With harmonic transition-state theory on r²SCAN+rVV10//rev-vdW-DF2, we obtain for the reaction Si2H6* → 2 SiH3* on Rh(111) precovered with 2.5 Me-amd per nm² (1.57 nm² cell, Me-amd: N,N'-dimethylacetamidinate) (remark: the same calculation in rev-vdW-DF2 missed its lab check on clean surfaces' barriers; a bond is so stretched that an adsorbate may be little more than its pieces; the path may rise further; only an estimate, as no saddle converged; the slab's lower magnetic state isn't used; further bonds break past the saddle) a base-10 logarithm of the per-site reverse rate constant in s⁻¹ at 300 °C and unit coverages of -33.3.